Calculated properties

HSE06 predicts that MgLa₂P₂ [P4/mbm, no. 127] has a mean density of states in a window of roughly ±0.2 eV centred on EF of 0.137 states/eV per atom.
rev-vdW-DF2 gives the (100) facet of WP₂ [Cmc2₁, no. 36] (7.9 Å film) a mean density of states in a window of roughly ±0.2 eV centred on EF of 0.769 states/eV per atom.
r²SCAN predicts that the (101̄0) facet of Y₂RuIn₃ [P6₃/mmc, no. 194] (15.0 Å film) has a mean density of states in a window of roughly ±0.2 eV centred on EF of 0.647 states/eV per atom.
rev-vdW-DF2 predicts that the (100) facet of WRuO₄ [Cmmm, no. 65] (13.5 Å film) has a mean density of states in a window of roughly ±0.2 eV centred on EF of 0.604 states/eV per atom.
HSE06 gives the (110) facet of Ba₄PtAg₂ [C2/m, no. 12] (9.0 Å film) a mean density of states in a window of roughly ±0.2 eV centred on EF of 0.593 states/eV per atom.
PBEsol predicts that the (010) surface of W4Mo2C3 [Cm] (9.0 Å film) has a mean density of states in a window of roughly ±0.2 eV centred on EF of 0.806 states/eV per atom.
r²SCAN predicts that the (112̄0) facet of PtNi₂Si₄ [R3̄m, no. 166] (7.3 Å film) (remark: doubtful) has a mean density of states in a window of roughly ±0.2 eV centred on EF of 0.389 states/eV per atom.
LDA predicts that a (10-10) film of Sc2InN (about 14 Å thick (on the ordered crystal's own axes)) has a mean density of states in a window of roughly ±0.2 eV centred on EF of 0.692 states/eV per atom.
r2SCAN+SOC gives the (001) facet of Au₃In [Pmmn, no. 59] (10.3 Å film) a mean density of states in a window of roughly ±0.2 eV centred on EF of 0.327 states/eV per atom.
PBEsol gives the (110) surface of MgZrPdCu [F-43m] (13.6 Å film) a mean density of states in a window of roughly ±0.2 eV centred on EF of 0.769 states/eV per atom.
PBEsol gives a (001) film of Mn₃P (about 9 Å thick, with Cr for the outermost Mn) (remark: doubtful) a mean density of states in a window of roughly ±0.2 eV centred on EF of 0.895 states/eV per atom, a DOS spin polarization near EF of 3.74 % and a maximum spin magnetic moment on a single atom of 2.365 Bohr magnetons.
PBEsol predicts that the (001) facet of Ti₂MoGe₆ [C222, no. 21] (13.4 Å film) has a mean density of states in a window of roughly ±0.2 eV centred on EF of 0.678 states/eV per atom.
LDA gives Hf₂Co₂Zn [Immm, no. 71] a mean density of states in a window of roughly ±0.2 eV centred on EF of 0.868 states/eV per atom.
PBEsol gives a sheet of Hf2TaSn2Se10 [C2/m] (1 layer) a mean density of states in a window of roughly ±0.2 eV centred on EF of 0.159 states/eV per atom.
PBEsol gives the (0001) facet of Fe₃Pt [R3̄m, no. 166] (5.2 Å film) a mean density of states in a window of roughly ±0.2 eV centred on EF of 0.877 states/eV per atom, a DOS spin polarization near EF of -41.49 % and a maximum spin magnetic moment on a single atom of 2.932 Bohr magnetons.
PBEsol predicts that the (110) facet of MgPtAs [F4̄3m, no. 216] (12.8 Å film) has a mean density of states in a window of roughly ±0.2 eV centred on EF of 0.426 states/eV per atom.
r2SCAN+SOC predicts that the (001) facet of Sn₅As₄P [I4/mmm, no. 139] (14.2 Å film) (remark: doubtful) has a mean density of states in a window of roughly ±0.2 eV centred on EF of 0.363 states/eV per atom.
r²SCAN predicts that InGaNAs [P3m1, no. 156] has a mean density of states in a window of roughly ±0.2 eV centred on EF of 0.081 states/eV per atom.
r2SCAN+SOC predicts that the (100) facet of Sc₅SnTe₅ [C2/m, no. 12] (18.4 Å film) has a mean density of states in a window of roughly ±0.2 eV centred on EF of 0.404 states/eV per atom.
r2SCAN+SOC predicts that the (0001) facet of Mg₃Au₂Ag₂ [R3̄m, no. 166] (13.4 Å film) (remark: doubtful) has a mean density of states in a window of roughly ±0.2 eV centred on EF of 0.267 states/eV per atom.
PBEsol gives the (110) facet of TiV₂Mo [Fm3̄m, no. 225] (6.5 Å film) a mean density of states in a window of roughly ±0.2 eV centred on EF of 1.546 states/eV per atom.
r²SCAN predicts that the (101̄0) facet of Sc₄Pd₂AuGa [R3̄m, no. 166] (4.0 Å film) has a mean density of states in a window of roughly ±0.2 eV centred on EF of 0.945 states/eV per atom.
HSE06 predicts that the (101̄0) facet of Pd₂Ga₂Al [P3̄m1, no. 164] (11.0 Å film) has a mean density of states in a window of roughly ±0.2 eV centred on EF of 0.328 states/eV per atom.
HSE06 gives Zr₂AuAg [P4mm, no. 99] a mean density of states in a window of roughly ±0.2 eV centred on EF of 0.433 states/eV per atom and an average electron speed at the Fermi level of 5.460 10⁵ m/s.